Within r²SCAN, the Pb$_{\mathrm{Hf}}$ defect in monoclinic hafnium oxide (P2$_{1}$/c) (net charge 0 e) is found to have a Hf Bader charge (one atom, 3.6 Å from the defect center) of 2.65 e and an O Bader charge (one atom, 3.6 Å from the defect center) of -1.29 e.